DFT results

second transition state in the aqueous oxidation of the Si-Ge bond of Si(GeH3)F2-GeH3 (a cluster model of SiGe) by H2O2, 3 further explicit waters, etchant at 1 mol/L, multistep oxidation; at this point: Ge-O forms, Si-Ge breaks, O-O breaks and 2 H transfers by ωB97M-V/SMD//B3LYP-D4 → Wiberg bond index of the Si–Ge bond to the leaving group 0.65, central Si atomic charge (IAO) 1.38 e, IAO partial charge of the leaving germanium atom 0.09 e
first reaction intermediate formed when the HF₂⁻ ion cleaves the Si-Ge bond of Si(GeH₃)F₂-GeH₃ (a model cluster for SiGe) in aqueous solution, 3 further explicit waters, etchant at 1 mol/L, associative path; at this point: adduct by ωB97M-V/SMD//B3LYP-D4 → Wiberg bond index of the Si–Ge bond to the leaving group 0.90, central Si atomic charge (IAO) 1.29 e, IAO partial charge of the leaving germanium atom 0.13 e
intermediate in the aqueous oxidation of the Si-Ge bond of SiHF2-GeH3 (a cluster model of SiGe) by H2O2, 3 further explicit waters, etchant at 1 mol/L, multistep oxidation; at this point: adduct by ωB97M-V/SMD//B3LYP-D4 → Wiberg bond index of the Si–Ge bond to the leaving group 0.87, central Si atomic charge (IAO) 1.35 e, IAO partial charge of the leaving germanium atom 0.12 e, new-bond Si–O Wiberg index 0.48
first transition state for cleavage of the Si–Ge bond in the SiGe cluster model SiH₃-GeH₃ by OH⁻ in aqueous solution, 3 further explicit waters, etchant at 1 mol/L, associative path; at this point: Si-O forms by ωB97M-V/SMD//B3LYP-D4 → Wiberg bond index of the Si–Ge bond to the leaving group 0.99, central Si atomic charge (IAO) 0.48 e, IAO partial charge of the leaving germanium atom 0.21 e, Wiberg bond index of the forming Si–O bond 0.14
first intermediate in the aqueous cleavage of the Si-Ge bond of SiH2(GeH3)-GeH3 (a cluster model of SiGe) by F⁻ with NH4⁺, 3 further explicit waters, etchant at 1 mol/L, its parts already together, direct path with no adduct; at this point: with the bond broken and a new group on the center by ωB97M-V/SMD//B3LYP-D4 → Wiberg bond index of the Si–Ge bond to the leaving group 0.07, central Si atomic charge (IAO) 0.87 e, IAO partial charge of the leaving germanium atom -0.33 e, new-bond Si–F Wiberg index 0.53
first transition state for cleavage of the Si–Ge bond in the SiGe cluster model Si(OH)₃-GeH₃ by OH⁻ in aqueous solution, 3 further explicit waters, etchant at 1 mol/L, associative path; at this point: Si-O forms and H transfer by ωB97M-V/SMD//B3LYP-D4 → Wiberg bond index of the Si–Ge bond to the leaving group 0.88, central Si atomic charge (IAO) 1.56 e, IAO partial charge of the leaving germanium atom 0.13 e, Wiberg bond index of the forming Si–O bond 0.17
third transition state for cleavage of the Si–Ge bond in the SiGe cluster model Si(GeH₃)(OH)₂-GeH₃ by H₂F₃⁻ in aqueous solution, 3 further explicit waters, etchant at 1 mol/L, associative path; at this point: Si-Ge breaks by ωB97M-V/SMD//B3LYP-D4 → Wiberg bond index of the Si–Ge bond to the leaving group 0.24, central Si atomic charge (IAO) 1.52 e, IAO partial charge of the leaving germanium atom -0.34 e
the first transition state in the aqueous cleavage of the Si-Ge bond of Si(GeH3)(OH)2-GeH3 (a cluster model of SiGe) by NH3, 3 further explicit waters, etchant at 1 mol/L, associative path; at this point: Si-N forms by ωB97M-V/SMD//B3LYP-D4 → Wiberg bond index of the Si–Ge bond to the leaving group 0.90, central Si atomic charge (IAO) 1.13 e, IAO partial charge of the leaving germanium atom 0.15 e, Wiberg bond index of the forming Si–N bond 0.22
aqueous SiH3-GeH3, before any attack on the bond shown by the dash by ωB97M-V/SMD//B3LYP-D4 → Wiberg bond index of the Si–Ge bond to the leaving group 1.01, central Si atomic charge (IAO) 0.43 e, IAO partial charge of the leaving germanium atom 0.23 e, HOMO level -10.049 eV, LUMO energy (may be a diffuse state) 1.314 eV
the second transition state in the aqueous oxidation of the Si-Ge bond of SiH2F-GeH3 (a cluster model of SiGe) by HO2⁻, 3 further explicit waters, etchant at 1 mol/L, multistep oxidation; at this point: Ge-O forms, Si-Ge breaks and O-O breaks by ωB97M-V/SMD//B3LYP-D4 → Wiberg bond index of the Si–Ge bond to the leaving group 0.65, central Si atomic charge (IAO) 1.13 e, IAO partial charge of the leaving germanium atom 0.10 e
second intermediate in the aqueous oxidation of the Si-Ge bond of SiH2(OH)-Ge(SiH3)3 (a cluster model of SiGe) by H2O2, 3 further explicit waters, etchant at 1 mol/L, multistep oxidation; at this point: adduct by ωB97M-V/SMD//B3LYP-D4 → Wiberg bond index of the Si–Ge bond to the leaving group 0.93, central Si atomic charge (IAO) 0.87 e, IAO partial charge of the leaving germanium atom -0.32 e
second transition state in the aqueous oxidation of the Si-Ge bond of SiH2(GeH3)-GeH3 (a cluster model of SiGe) by H2O2 with NH3, 3 further explicit waters, etchant at 1 mol/L, its parts already together, multistep oxidation; at this point: Ge-O forms, Si-Ge breaks, O-O breaks and 2 H transfers by ωB97M-V/SMD//B3LYP-D4 → Wiberg bond index of the Si–Ge bond to the leaving group 0.56, central Si atomic charge (IAO) 0.65 e, IAO partial charge of the leaving germanium atom 0.05 e
the first intermediate in the aqueous cleavage of the Si-Ge bond of SiF3-GeH3 (a cluster model of SiGe) by OH⁻, 3 further explicit waters, etchant at 1 mol/L, associative path; at this point: adduct by ωB97M-V/SMD//B3LYP-D4 → Wiberg bond index of the Si–Ge bond to the leaving group 0.89, central Si atomic charge (IAO) 1.69 e, IAO partial charge of the leaving germanium atom 0.12 e, new-bond Si–O Wiberg index 0.42
first transition state for cleavage of the Si–Ge bond in the SiGe cluster model SiH(GeH₃)(SiH₃)-GeH₃ by OH⁻ in aqueous solution, 3 further explicit waters, etchant at 1 mol/L, direct path with no adduct; at this point: Si-O forms, Si-Ge breaks and H transfer by ωB97M-V/SMD//B3LYP-D4 → Wiberg bond index of the Si–Ge bond to the leaving group 0.90, central Si atomic charge (IAO) 0.22 e, IAO partial charge of the leaving germanium atom 0.13 e, Wiberg bond index of the forming Si–O bond 0.11
first transition state in the aqueous cleavage of the Si-Ge bond of Si(OSiH3)3-GeH3 (a cluster model of SiGe under its native oxide) by HF, 3 further explicit waters, etchant at 1 mol/L, associative path; at this point: Si-F forms and H transfer by ωB97M-V/SMD//B3LYP-D4 → Wiberg bond index of the Si–Ge bond to the leaving group 0.89, central Si atomic charge (IAO) 1.52 e, IAO partial charge of the leaving germanium atom 0.17 e, Wiberg bond index of the forming Si–F bond 0.25
first intermediate in the aqueous cleavage of the Si-Ge bond of SiH2(OH)-Ge(GeH3)3 (a cluster model of SiGe) by F⁻, 3 further explicit waters, etchant at 1 mol/L, associative path; at this point: adduct by ωB97M-V/SMD//B3LYP-D4 → Wiberg bond index of the Si–Ge bond to the leaving group 0.68, central Si atomic charge (IAO) 1.13 e, IAO partial charge of the leaving germanium atom -0.24 e, new-bond Si–F Wiberg index 0.41